DFT results

We ran DFT (r2SCAN) on monoclinic Nb<sub>5</sub>TaAs<sub>3</sub>P<sub>3</sub> in No. 8 (+1.2% [010]/[001] shear strain) and found that its mean density of states in a window of roughly ±0.4 eV centred on E<sub>F</sub> is 0.241 states/eV per atom, its E(ε) − E(0) is 1.341 meV per atom and its shear stress σ<sub>s</sub> is 2.148 GPa. When Pt5SSe6Te3 in P3m1 is calculated with rev-vdW-DF2, the mean density of states in a window of roughly ±0.4 eV centred on E<sub>F</sub> is 0.362 states/eV per atom. We ran DFT (r2SCAN) on Cu2In2HfSnO8 in Imm2 and found that its mean density of states in a window of roughly ±0.4 eV centred on E<sub>F</sub> is 0.221 states/eV per atom, its DOS spin polarization near E<sub>F</sub> is -64.62 % and its maximum site-projected spin moment is 0.166 μB. When Li3V3S5Se in Cm (+1.5% biaxial strain in the (001) plane, other dimensions held) is calculated with DFT-PBE, the mean density of states in a window of roughly ±0.4 eV centred on E<sub>F</sub> is 0.515 states/eV per atom. When monoclinic Ti<sub>3</sub>Zr<sub>2</sub>HfN<sub>6</sub> in No. 12 ((001) biaxial strain, ε = -1%) is calculated with DFT (r2SCAN), the mean density of states in a window of roughly ±0.4 eV centred on E<sub>F</sub> is 0.414 states/eV per atom, the E(ε) − E(0) is 4.194 meV per atom and the half-trace of the in-plane stress tensor (compression negative) is -5.952 GPa. We ran DFT-PBE on NbWFe2Ga4Ge4 in I-42m (remark: not the ground state) and found that its mean density of states in a window of roughly ±0.4 eV centred on E<sub>F</sub> is 0.570 states/eV per atom, its DOS spin polarization near E<sub>F</sub> is -13.45 % and its maximum site-projected spin moment is 1.695 μB. When monoclinic V<sub>2</sub>TiWO<sub>8</sub> in No. 12 (+1.5% strain applied along the [100] axis) is calculated with DFT-PBEsol, the mean density of states in a window of roughly ±0.4 eV centred on E<sub>F</sub> is 0.537 states/eV per atom, the DOS spin polarization near E<sub>F</sub> is 67.35 % and the maximum site-projected spin moment is 1.424 μB. When Co4NiSi10 in C2/m (+0.8% uniaxial strain along [001]) is calculated with optB88-vdW, the mean density of states in a window of roughly ±0.4 eV centred on E<sub>F</sub> is 0.290 states/eV per atom. When Ta3Nb3C2P4 in P-3m1 (on the lattice of Ta3Nb3C2As4) is calculated with DFT-PBEsol, the mean density of states in a window of roughly ±0.4 eV centred on E<sub>F</sub> is 0.747 states/eV per atom. We ran PBE+D3(BJ) on WZrS2Te2 in Pm (+2.4% uniaxial strain along [010], other dimensions held) and found that its mean density of states in a window of roughly ±0.4 eV centred on E<sub>F</sub> is 0.335 states/eV per atom, its E(ε) − E(0) is 4.276 meV per atom and its uniaxial tensile stress (negative in compression) is 2.396 GPa. When tetragonal V<sub>5</sub>Ge<sub>3</sub> in No. 140 is calculated with DFT-PBEsol, the mean density of states in a window of roughly ±0.4 eV centred on E<sub>F</sub> is 0.773 states/eV per atom. We ran rev-vdW-DF2 on trigonal Ge<sub>2</sub>Sn<sub>5</sub>C<sub>5</sub> in No. 156 and found that its mean density of states in a window of roughly ±0.4 eV centred on E<sub>F</sub> is 0.314 states/eV per atom. When cubic W<sub>2</sub>CsSe<sub>6</sub> in No. 227 is calculated with AM05, the mean density of states in a window of roughly ±0.4 eV centred on E<sub>F</sub> is 0.621 states/eV per atom. We ran DFT-PBE on ZnMn2Te4 in Fd-3m (+1.5% biaxial strain in the (111) plane, other dimensions held) and found that its mean density of states in a window of roughly ±0.4 eV centred on E<sub>F</sub> is 0.459 states/eV per atom, its DOS spin polarization near E<sub>F</sub> is 52.50 %, its maximum site-projected spin moment is 3.728 μB and its half-trace of the in-plane stress tensor (compression negative) is 1.549 GPa. We ran DFT-PBEsol on trigonal Sn<sub>6</sub>In<sub>3</sub>CuAu<sub>2</sub> in No. 156 ((0001) biaxial strain, ε = +1.6%) and found that its mean density of states in a window of roughly ±0.4 eV centred on E<sub>F</sub> is 0.449 states/eV per atom and its half-trace of the in-plane stress tensor (compression negative) is 1.392 GPa. When tetragonal Mo<sub>4</sub>VSi<sub>10</sub> in No. 139 (-1.6% strain applied along the [001] axis) is calculated with DFT-PBEsol, the mean density of states in a window of roughly ±0.4 eV centred on E<sub>F</sub> is 0.206 states/eV per atom, the E(ε) − E(0) is 5.181 meV per atom and the uniaxial tensile stress (negative in compression) is -7.861 GPa. When monoclinic Ti<sub>3</sub>NbO<sub>8</sub> in No. 12 (+2.4% biaxial strain in (100), no Poisson relaxation) is calculated with DFT (r2SCAN) (remark: doubtful: the average over energy may be far from the value at the Fermi level itself, and can even change the other way), the mean density of states in a window of roughly ±0.4 eV centred on E<sub>F</sub> is 0.380 states/eV per atom. When orthorhombic MoTa<sub>3</sub>Se<sub>8</sub> in No. 71 (at 20 gigapascals) is calculated with DFT-PBE, the mean density of states in a window of roughly ±0.4 eV centred on E<sub>F</sub> is 0.546 states/eV per atom. We ran DFT-PBEsol on rhombohedral Re<sub>4</sub>As<sub>6</sub>S<sub>3</sub> in No. 160 (-2% strain applied along the [11-20] axis) (remark: doubtful) and found that its mean density of states in a window of roughly ±0.4 eV centred on E<sub>F</sub> is 0.092 states/eV per atom. We ran r2SCAN+rVV10 on orthorhombic ordered ZrS<sub>1.5</sub>Te<sub>0.5</sub> in No. 31 and found that its mean density of states in a window of roughly ±0.4 eV centred on E<sub>F</sub> is 0.262 states/eV per atom. When CoAsO3 in R3c is calculated with DFT-PBEsol (remark: doubtful: the average over energy may be far from the value at the Fermi level itself, and can even change the other way), the mean density of states in a window of roughly ±0.4 eV centred on E<sub>F</sub> is 0.432 states/eV per atom. When orthorhombic In<sub>3</sub>B<sub>5</sub>N<sub>8</sub> in No. 25 (at 1 gigapascals) is calculated with rev-vdW-DF2, the mean density of states in a window of roughly ±0.4 eV centred on E<sub>F</sub> is 0.222 states/eV per atom. When monoclinic Ti<sub>2</sub>WHfO<sub>8</sub> in No. 6 is calculated with vdW-DF-C09 (remark: doubtful), the mean density of states in a window of roughly ±0.4 eV centred on E<sub>F</sub> is 0.409 states/eV per atom. When orthorhombic Ru<sub>5</sub>CoLu<sub>2</sub>B<sub>4</sub> in No. 65 ((010) biaxial strain, ε = +2%) is calculated with DFT (LDA), the mean density of states in a window of roughly ±0.4 eV centred on E<sub>F</sub> is 0.682 states/eV per atom.